Y3VO6 [R-3] was studied in Boltzmann equation in r2SCAN+U, where its proportion of κ_lat due to intermode phonon tunnelling at 300 K (Boltzmann transport, r²SCAN+U) equals 13.78 % and its average phonon linewidth-to-frequency ratio at 300 K from the Boltzmann transport equation with r2SCAN+U equals 2.75 %. CuAl2O4 [I4_1/amd] was studied in Boltzmann equation in r2SCAN+U, where its proportion of κ_lat due to intermode phonon tunnelling at 300 K (Boltzmann transport, r²SCAN+U) equals 12.63 % and its average phonon linewidth-to-frequency ratio at 300 K from the Boltzmann transport equation with r2SCAN+U equals 2.58 %. Within Boltzmann equation in r2SCAN+U, MnSnGeO6 [P4_2nm] is found to have a proportion of κ_lat due to intermode phonon tunnelling at 300 K (Boltzmann transport, r²SCAN+U) of 1.67 % and an average phonon linewidth-to-frequency ratio at 300 K from the Boltzmann transport equation with r2SCAN+U of 0.88 %. Within Boltzmann equation in r2SCAN+U, NiV3O8 [P1] is found to have a proportion of κ_lat due to intermode phonon tunnelling at 300 K (Boltzmann transport, r²SCAN+U) of 11.89 % and an average phonon linewidth-to-frequency ratio at 300 K from the Boltzmann transport equation with r2SCAN+U of 3.27 %. SmBiV2W2O12 [P2_1] was studied in Boltzmann equation in r2SCAN+U, where its proportion of κ_lat due to intermode phonon tunnelling at 300 K (Boltzmann transport, r²SCAN+U) equals 18.87 % and its r2SCAN+U average phonon linewidth-to-frequency ratio at 300 K equals 2.3 %. WMo2O6 [P4_2/mnm] was studied in Boltzmann equation in r2SCAN+U, where its proportion of κ_lat due to intermode phonon tunnelling at 300 K (Boltzmann transport, r²SCAN+U) equals 1.00 % and its average phonon linewidth-to-frequency ratio at 300 K from the Boltzmann transport equation with r2SCAN+U equals 0.80 %. TlCuO [I4/m] was studied in Boltzmann equation in r2SCAN+U, where its proportion of κ_lat due to intermode phonon tunnelling at 300 K (Boltzmann transport, r²SCAN+U) equals 23.20 %, its κL,max/κL,min at 300 K from the r²SCAN+U phonon BTE equals 1.07, its lowest directional κL at 300 K (r2SCAN+U, phonon BTE) equals 0.64 W/m-K, its average phonon linewidth-to-frequency ratio at 300 K from the Boltzmann transport equation with r2SCAN+U equals 6.11 % and its κl,avg (300 K, phonon BTE, r2SCAN+U) equals 0.65 W/m-K. CaCo5O10 [P-1] was studied in Boltzmann equation in r2SCAN+U, where its proportion of κ_lat due to intermode phonon tunnelling at 300 K (Boltzmann transport, r²SCAN+U) equals 1.80 % and its r2SCAN+U average phonon linewidth-to-frequency ratio at 300 K equals 0.6 %. WSi2O6 [C2/c] was studied in Boltzmann equation in r2SCAN+U, where its proportion of κ_lat due to intermode phonon tunnelling at 300 K (Boltzmann transport, r²SCAN+U) equals 7.00 % and its average phonon linewidth-to-frequency ratio at 300 K from the Boltzmann transport equation with r2SCAN+U equals 1.70 %. Within Boltzmann equation in r2SCAN+U, Cu2CdO4 [I4_1/a] is found to have a proportion of κ_lat due to intermode phonon tunnelling at 300 K (Boltzmann transport, r²SCAN+U) of 3.93 %, a κL,max/κL,min at 300 K from the r²SCAN+U phonon BTE of 1.26, a lowest directional κL at 300 K (r2SCAN+U, phonon BTE) of 8.50 W/m-K, an average phonon linewidth-to-frequency ratio at 300 K from the Boltzmann transport equation with r2SCAN+U of 1.48 % and a r2SCAN+U direction-averaged lattice thermal conductivity κL at 300 K of 9.20 W/m-K. CaCo3O(PO4)3 [P21/m] was studied in Boltzmann equation in r2SCAN+U, where its proportion of κ_lat due to intermode phonon tunnelling at 300 K (Boltzmann transport, r²SCAN+U) equals 30.62 % and its average phonon linewidth-to-frequency ratio at 300 K from the Boltzmann transport equation with r2SCAN+U equals 3.61 %. Within Boltzmann equation in r2SCAN+U+rVV10, VF4 [P2_1/c] is found to have a proportion of κ_lat due to intermode phonon tunnelling at 300 K (Boltzmann transport, r²SCAN+U) of 17.88 % and a mean relative phonon linewidth at 300 K (dispersion-corrected r2SCAN+U) of 5.2 %.